Q: What does RPBE give for Co ad-cluster of 4 atoms on Ag(111) (lowest-energy geometry found, no chemical reaction with the support) (remark: the same calculation in r2SCAN+rVV10 missed its lab check)?
A: The binding energy per atom relative to isolated adatoms (positive = bound) is 0.81 eV, the dissociation energy for loss of one atom as an isolated adatom is 1.33 eV, the E_form per atom (vs. bulk metal) is 1.67 eV, the cluster binding energy per atom with respect to atoms in vacuum (> 0 if bound) is 2.68 eV and the energy required to break up into separate 2- and 2-atom clusters on the surface is 1.86 eV.

Task: estimate the HSE06+D3(BJ)//r2SCAN+rVV10 result for a 6-atom Rh cluster on bare β-Si3N4(0001) (lowest-energy geometry found, no chemical reaction with the support) (remark: the same calculation in r2SCAN+rVV10 missed its lab check; a larger cell may hold a lower, longer shape; rests on an intact structure that is metastable against reacting with the surface; the surface is metastable, as it has a lower form).
Answer: binding energy per atom relative to isolated adatoms (positive = bound) 0.08 eV, cluster binding energy per atom with respect to atoms in vacuum (> 0 if bound) 4.70 eV and energy required to break up into separate 4- and 2-atom clusters on the surface -0.09 eV

Q: What does RPBE give for a supported Au_4 cluster on Ru(0001) with a quarter-monolayer (2×2) adlayer of hcp-site O (lowest-energy geometry found, no chemical reaction with the support) (remark: the same calculation in r2SCAN+rVV10 missed its lab check; a larger cell may hold a lower, longer shape)?
A: The binding energy per atom relative to isolated adatoms (positive = bound) is 0.09 eV, the dissociation energy for loss of one atom as an isolated adatom is 0.14 eV, the E_form per atom (vs. bulk metal) is 0.23 eV, the cluster binding energy per atom with respect to atoms in vacuum (> 0 if bound) is 2.22 eV and the energy required to break up into separate 2- and 2-atom clusters on the surface is 0.41 eV.

Q: What does HSE06+D3(BJ)//r2SCAN+rVV10 give for a 2-atom Pd cluster on bare monoclinic HfO2(-111) (lowest form found, unreacted with the surface) (remark: the same calculation in r2SCAN+rVV10 missed its lab check)?
A: The binding energy per atom relative to isolated adatoms (positive = bound) is 0.05 eV, the dissociation energy for loss of one atom as an isolated adatom is 0.10 eV and the cluster binding energy per atom with respect to atoms in vacuum (> 0 if bound) is 1.96 eV.

Q: What does DFT-PBEsol give for W ad-cluster of 3 atoms on Cu(111) (lowest-energy geometry found, no chemical reaction with the support) (remark: the same calculation in r2SCAN+rVV10 missed its lab check)?
A: The binding energy per atom relative to isolated adatoms (positive = bound) is 2.68 eV, the dissociation energy for loss of one atom as an isolated adatom is 4.20 eV, the E_form per atom (vs. bulk metal) is 2.89 eV and the cluster binding energy per atom with respect to atoms in vacuum (> 0 if bound) is 6.25 eV.

Q: What does r2SCAN+rVV10 give for W ad-cluster of 6 atoms on Al(111) (lowest-energy geometry found, no chemical reaction with the support) (remark: this method missed its lab check; rests on an intact structure that is metastable against reacting with the surface)?
A: The binding energy per atom relative to isolated adatoms (positive = bound) is 2.26 eV, the dissociation energy for loss of one atom as an isolated adatom is 2.99 eV, the E_form per atom (vs. bulk metal) is 2.44 eV, the cluster binding energy per atom with respect to atoms in vacuum (> 0 if bound) is 5.92 eV and the energy required to break up into separate 3- and 3-atom clusters on the surface is 2.67 eV.

Q: What does r2SCAN+rVV10 give for Al_6 cluster on the clean α-Al2O3(0001) surface (lowest-energy geometry found, no chemical reaction with the support) (remark: this method missed its lab check)?
A: The binding energy per atom relative to isolated adatoms (positive = bound) is 0.40 eV, the dissociation energy for loss of one atom as an isolated adatom is 0.37 eV, the E_form per atom (vs. bulk metal) is 0.45 eV, the cluster binding energy per atom with respect to atoms in vacuum (> 0 if bound) is 3.29 eV, the energy required to break up into separate 4- and 2-atom clusters on the surface is 1.49 eV and the energy required to break up into separate 3- and 3-atom clusters on the surface is 1.18 eV.

Q: What does r2SCAN+rVV10 give for a 3-atom Mo cluster on bare β-Mo2N(001) (lowest-energy geometry found, no chemical reaction with the support) (remark: this method missed its lab check; rests on an intact structure that is metastable against reacting with the surface; the slab's magnetism may be an artefact)?
A: The binding energy per atom relative to isolated adatoms (positive = bound) is 0.64 eV, the E_form per atom (vs. bulk metal) is 1.74 eV and the cluster binding energy per atom with respect to atoms in vacuum (> 0 if bound) is 4.24 eV.

Q: What does r2SCAN+rVV10 give for Ta_6 on tetragonal W2N (β-Mo2N type), clean (001) surface (lowest-energy geometry found, no chemical reaction with the support) (remark: this method missed its lab check; a larger cell may hold a lower, longer shape; rests on an intact structure that is metastable against reacting with the surface; the slab's magnetism may be an artefact; the surface is metastable, as it has a lower form)?
A: The binding energy per atom relative to isolated adatoms (positive = bound) is 0.86 eV, the dissociation energy for loss of one atom as an isolated adatom is 0.98 eV, the E_form per atom (vs. bulk metal) is 0.72 eV, the cluster binding energy per atom with respect to atoms in vacuum (> 0 if bound) is 7.58 eV, the energy required to break up into separate 4- and 2-atom clusters on the surface is 1.46 eV and the energy required to break up into separate 3- and 3-atom clusters on the surface is 1.82 eV.

Q: What does HSE06+D3(BJ)//r2SCAN+rVV10 give for Ru_6 cluster on monolayer WS2 (lowest-energy geometry found, no chemical reaction with the support) (remark: the same calculation in r2SCAN+rVV10 missed its lab check; its magnetic state differs between methods)?
A: The binding energy per atom relative to isolated adatoms (positive = bound) is 1.13 eV and the cluster binding energy per atom with respect to atoms in vacuum (> 0 if bound) is 3.58 eV.

Task: estimate the DFT-PBEsol result for Mo_4 cluster on monolayer MoTe2 (lowest-energy geometry found, no chemical reaction with the support) (remark: the same calculation in r2SCAN+rVV10 missed its lab check; an atom lies within the surface; includes the cost of raising sunken adatoms to the surface).
Answer: binding energy per atom relative to isolated adatoms (positive = bound) -0.15 eV and dissociation energy for loss of one atom as an isolated adatom 1.08 eV

Q: What does rev-vdW-DF2 give for a supported Al cluster of 6 atoms on α-SiO2(101) (cristobalite) with 4.9 single SiOH/nm² (lowest-energy geometry found, no chemical reaction with the support) (remark: the same calculation in r2SCAN+rVV10 missed its lab check; may include a change of the surface itself; rests on an intact structure that is metastable against reacting with the surface)?
A: The binding energy per atom relative to isolated adatoms (positive = bound) is 1.38 eV, the dissociation energy for loss of one atom as an isolated adatom is 2.22 eV, the E_form per atom (vs. bulk metal) is 1.27 eV, the cluster binding energy per atom with respect to atoms in vacuum (> 0 if bound) is 2.08 eV, the energy required to break up into separate 4- and 2-atom clusters on the surface is 3.14 eV and the energy required to break up into separate 3- and 3-atom clusters on the surface is 2.94 eV.

Task: estimate the DFT-PBEsol result for Pt ad-cluster of 5 atoms on Ta(110) (lowest-energy geometry found, no chemical reaction with the support) (remark: the same calculation in r2SCAN+rVV10 missed its lab check).
Answer: binding energy per atom relative to isolated adatoms (positive = bound) 0.03 eV, dissociation energy for loss of one atom as an isolated adatom 0.08 eV, E_form per atom (vs. bulk metal) -1.27 eV and energy required to break up into separate 3- and 2-atom clusters on the surface 0.25 eV

Task: estimate the r2SCAN+rVV10 result for W_3 on NH-terminated TiN(111), NH filling every site of the next N layer (lowest-energy geometry found, no chemical reaction with the support) (remark: this method missed its lab check; rests on an intact structure that is metastable against reacting with the surface; an idealized termination).
Answer: binding energy per atom relative to isolated adatoms (positive = bound) 0.71 eV, dissociation energy for loss of one atom as an isolated adatom 1.31 eV, E_form per atom (vs. bulk metal) 3.53 eV and cluster binding energy per atom with respect to atoms in vacuum (> 0 if bound) 4.82 eV

Task: estimate the DFT-PBEsol result for Rh2 cluster adsorbed on graphene (lowest-energy geometry found, no chemical reaction with the support) (remark: the same calculation in r2SCAN+rVV10 missed its lab check).
Answer: binding energy per atom relative to isolated adatoms (positive = bound) 0.57 eV, dissociation energy for loss of one atom as an isolated adatom 1.13 eV, E_form per atom (vs. bulk metal) 3.77 eV and cluster binding energy per atom with respect to atoms in vacuum (> 0 if bound) 2.91 eV

Task: estimate the DFT-PBEsol result for the Pt_n cluster (n = 6) on a clean wurtzite ZnO(10-10) slab (lowest-energy geometry found, no chemical reaction with the support) (remark: the same calculation in r2SCAN+rVV10 missed its lab check; rests on an intact structure that is metastable against reacting with the surface).
Answer: binding energy per atom relative to isolated adatoms (positive = bound) 1.65 eV, dissociation energy for loss of one atom as an isolated adatom 2.21 eV, E_form per atom (vs. bulk metal) 1.61 eV, energy required to break up into separate 4- and 2-atom clusters on the surface 3.26 eV and energy required to break up into separate 3- and 3-atom clusters on the surface 2.60 eV

Q: What does HSE06+D3(BJ)//r2SCAN+rVV10 give for 2-atom Sb cluster on a free-standing MoS2 monolayer with 1/16 of the top-layer S atoms removed (lowest-energy geometry found, no chemical reaction with the support) (remark: the same calculation in r2SCAN+rVV10 missed its lab check; each separated part has a vacancy of its own)?
A: The binding energy per atom relative to isolated adatoms (positive = bound) is -1.02 eV and the dissociation energy for loss of one atom as an isolated adatom is -2.05 eV.

Q: What does r2SCAN+rVV10 give for a 2-atom Cu cluster on bare NiSi(010), in the setting Pnma, whose b is the shortest axis (lowest form found, including any reaction with the surface) (remark: this method missed its lab check; may include a change of the surface itself; it reacts with the surface, and a lower structure may well be missing; the thin slab distorts; the surface is metastable, as it has a lower form)?
A: The binding energy per atom relative to isolated adatoms (positive = bound) is 0.00 eV, the E_form per atom (vs. bulk metal) is -0.12 eV and the cluster binding energy per atom with respect to atoms in vacuum (> 0 if bound) is 4.25 eV.

Task: estimate the RPBE result for Ni ad-cluster of 5 atoms on Mo(110) (lowest-energy geometry found, no chemical reaction with the support) (remark: the same calculation in r2SCAN+rVV10 missed its lab check).
Answer: binding energy per atom relative to isolated adatoms (positive = bound) 0.18 eV, dissociation energy for loss of one atom as an isolated adatom 0.17 eV, E_form per atom (vs. bulk metal) -0.14 eV, cluster binding energy per atom with respect to atoms in vacuum (> 0 if bound) 4.27 eV and energy required to break up into separate 3- and 2-atom clusters on the surface 0.24 eV

Task: estimate the RPBE result for In_5 cluster on the clean ZrN(100) surface (lowest-energy geometry found, no chemical reaction with the support) (remark: the same calculation in r2SCAN+rVV10 missed its lab check).
Answer: binding energy per atom relative to isolated adatoms (positive = bound) 0.34 eV, dissociation energy for loss of one atom as an isolated adatom 0.16 eV, cluster binding energy per atom with respect to atoms in vacuum (> 0 if bound) 1.95 eV and energy required to break up into separate 3- and 2-atom clusters on the surface 0.24 eV

Task: estimate the HSE06+D3(BJ)//r2SCAN+rVV10 result for Ta_2 on bare Ge(100)-p(2×2) featuring buckled surface dimers, no passivation (most stable structure found, including reactions with the surface) (remark: the same calculation in r2SCAN+rVV10 missed its lab check; may include a change of the surface itself; it reacts with the surface, and a lower structure may well be missing).
Answer: binding energy per atom relative to isolated adatoms (positive = bound) 0.16 eV and cluster binding energy per atom with respect to atoms in vacuum (> 0 if bound) 6.65 eV

Task: estimate the DFT-PBEsol result for a 3-atom Ir cluster on Si(100)-(2×1):F with one F on each dimer atom (most stable structure found, including reactions with the surface) (remark: the same calculation in r2SCAN+rVV10 missed its lab check; an atom lies within the surface; may include a change of the surface itself; it reacts with the surface, and a lower structure may well be missing).
Answer: binding energy per atom relative to isolated adatoms (positive = bound) 0.95 eV

Task: estimate the DFT-PBEsol result for a 5-atom Cu cluster on monolayer 1T-PtSe2 (lowest form found, unreacted with the surface) (remark: the same calculation in r2SCAN+rVV10 missed its lab check; the flat form isn't level).
Answer: binding energy per atom relative to isolated adatoms (positive = bound) 0.53 eV, dissociation energy for loss of one atom as an isolated adatom 1.00 eV, E_form per atom (vs. bulk metal) 1.39 eV and cluster binding energy per atom with respect to atoms in vacuum (> 0 if bound) 2.69 eV

Task: estimate the DFT-PBEsol result for a 3-atom Ti cluster on W(110) (lowest form found, unreacted with the surface) (remark: the same calculation in r2SCAN+rVV10 missed its lab check).
Answer: binding energy per atom relative to isolated adatoms (positive = bound) 0.27 eV, dissociation energy for loss of one atom as an isolated adatom 0.49 eV, E_form per atom (vs. bulk metal) -0.29 eV and cluster binding energy per atom with respect to atoms in vacuum (> 0 if bound) 6.12 eV

Q: What does DFT-PBEsol give for the Ir_6 cluster supported on bare rutile TiO2(110) (lowest-energy geometry found, no chemical reaction with the support) (remark: the same calculation in r2SCAN+rVV10 missed its lab check; depends on the slab's thickness)?
A: The binding energy per atom relative to isolated adatoms (positive = bound) is 2.57 eV, the dissociation energy for loss of one atom as an isolated adatom is 2.99 eV, the E_form per atom (vs. bulk metal) is 2.55 eV, the cluster binding energy per atom with respect to atoms in vacuum (> 0 if bound) is 5.83 eV, the energy required to break up into separate 4- and 2-atom clusters on the surface is 3.43 eV and the energy required to break up into separate 3- and 3-atom clusters on the surface is 3.85 eV.

Task: estimate the DFT-PBEsol result for copper cluster (n = 5) on a bare theta-phase TaN(0001) substrate with an tantalum-terminated surface (lowest-energy geometry found, no chemical reaction with the support) (remark: the same calculation in r2SCAN+rVV10 missed its lab check; a larger cell may hold a lower, longer shape).
Answer: binding energy per atom relative to isolated adatoms (positive = bound) 0.23 eV, dissociation energy for loss of one atom as an isolated adatom 0.34 eV, E_form per atom (vs. bulk metal) -0.24 eV, cluster binding energy per atom with respect to atoms in vacuum (> 0 if bound) 4.31 eV and energy required to break up into separate 3- and 2-atom clusters on the surface 0.51 eV

Task: estimate the RPBE result for Ag ad-cluster of 3 atoms on Ir(111) (lowest-energy geometry found, no chemical reaction with the support) (remark: the same calculation in r2SCAN+rVV10 missed its lab check).
Answer: binding energy per atom relative to isolated adatoms (positive = bound) 0.03 eV, dissociation energy for loss of one atom as an isolated adatom 0.09 eV, E_form per atom (vs. bulk metal) -0.06 eV and cluster binding energy per atom with respect to atoms in vacuum (> 0 if bound) 2.07 eV

Task: estimate the r2SCAN+rVV10 result for Cu ad-cluster of 5 atoms on Co(0001) (lowest-energy geometry found, no chemical reaction with the support) (remark: this method missed its lab check).
Answer: binding energy per atom relative to isolated adatoms (positive = bound) 0.33 eV, dissociation energy for loss of one atom as an isolated adatom 0.53 eV, E_form per atom (vs. bulk metal) 0.43 eV, cluster binding energy per atom with respect to atoms in vacuum (> 0 if bound) 3.71 eV and energy required to break up into separate 3- and 2-atom clusters on the surface 0.74 eV

Task: estimate the RPBE result for Au_4 cluster on the clean TaC(100) surface (lowest-energy geometry found, no chemical reaction with the support) (remark: the same calculation in r2SCAN+rVV10 missed its lab check; a larger cell may hold a lower, longer shape).
Answer: binding energy per atom relative to isolated adatoms (positive = bound) 0.16 eV, dissociation energy for loss of one atom as an isolated adatom 0.52 eV, E_form per atom (vs. bulk metal) 0.23 eV, cluster binding energy per atom with respect to atoms in vacuum (> 0 if bound) 2.23 eV and energy required to break up into separate 2- and 2-atom clusters on the surface 0.48 eV

Task: estimate the r2SCAN+rVV10 result for Re_3 cluster on monolayer WSe2 (lowest-energy geometry found, no chemical reaction with the support) (remark: this method missed its lab check; rests on an intact structure that is metastable against reacting with the surface).
Answer: binding energy per atom relative to isolated adatoms (positive = bound) 2.48 eV, dissociation energy for loss of one atom as an isolated adatom 3.78 eV, E_form per atom (vs. bulk metal) 4.68 eV and cluster binding energy per atom with respect to atoms in vacuum (> 0 if bound) 3.28 eV

Task: estimate the r2SCAN+rVV10 result for a 6-atom Sb cluster on single-layer hexagonal BN (lowest-energy geometry found, no chemical reaction with the support) (remark: this method missed its lab check).
Answer: binding energy per atom relative to isolated adatoms (positive = bound) 2.16 eV, dissociation energy for loss of one atom as an isolated adatom 2.65 eV, cluster binding energy per atom with respect to atoms in vacuum (> 0 if bound) 2.33 eV, energy required to break up into separate 4- and 2-atom clusters on the surface 1.28 eV and energy required to break up into separate 3- and 3-atom clusters on the surface 2.63 eV

Task: estimate the DFT-PBEsol result for Ag ad-cluster of 6 atoms on Pt(111) (lowest-energy geometry found, no chemical reaction with the support) (remark: the same calculation in r2SCAN+rVV10 missed its lab check).
Answer: binding energy per atom relative to isolated adatoms (positive = bound) 0.20 eV, dissociation energy for loss of one atom as an isolated adatom 0.29 eV, E_form per atom (vs. bulk metal) 0.00 eV, cluster binding energy per atom with respect to atoms in vacuum (> 0 if bound) 3.09 eV, energy required to break up into separate 4- and 2-atom clusters on the surface 0.51 eV and energy required to break up into separate 3- and 3-atom clusters on the surface 0.47 eV